low-density amorphous SiO2, one CO2 molecule, at the saddle point of the hop through one cell's limiting aperture, centered 3.01 Å from the closest atom of the undeformed glass, nearest contact C–O 3.00 Å by r²SCAN+rVV10 (remark: the glass is a bond-switching model; what the saddle joins is unconfirmed; a lower path may be missing; the top is approximate, as no saddle converged) => 7th highest harmonic eigenfrequency of the guest with the glass immobilised 60 cm⁻¹, 8th highest harmonic eigenfrequency of the guest with the glass immobilised 40 cm⁻¹